Calculated properties

* Ru2WGa (P4/mmm): r2SCAN meta-GGA average volume per atom 14 Å³ per atom
* Cd2ZnAsI3 (Pm): r2SCAN+rVV10 average volume per atom 35 Å³ per atom
* CrIr2Pd (R-3m): r2SCAN meta-GGA average volume per atom 14 Å³ per atom
* Ba2Ca2BiSbS (I4mm): r2SCAN+rVV10 average volume per atom 35 Å³ per atom
* Pa2ZnSi3 (P-6m2): r2SCAN meta-GGA average volume per atom 19 Å³ per atom
* LaIrZn (Pnma): r2SCAN meta-GGA average volume per atom 21 Å³ per atom
* K2Tl2CdF6 (C2/m): r2SCAN meta-GGA average volume per atom 20 Å³ per atom
* Pb2CdNpO6 (P21/c): r2SCAN meta-GGA average volume per atom 15 Å³ per atom